Crystal; Space group; Case; Theory; Result
Pb6S3SeTe2; P2/m, #10; Sb replacing Pb (next to 4 S and 2 Te), 1 in 12; MACE-MPA-0 (machine-learned potential); substitution energy 1.0 eV
Cd2Al3CrS8; R-3m, #166; -; DFT (PBE); ΔHf -0.9 eV/atom